DFT (r2SCAN) predicts that the F-43m InP host with aluminum incorporated at 1.56% of the indium lattice positions (3.1×10²⁰ cm⁻³) (ordered array of neutral impurities with -43m local symmetry, at the pure host's r2SCAN+rVV10 lattice parameters) (remark: not checked against measurements) has a mean bond distance between the aluminum atom and its first neighbours of 2.398 Å, a distance of Al from the ideal lattice position of 0.00 Å and a ⟨dNN⟩ of the replaced atom in the pure host of 2.549 Å.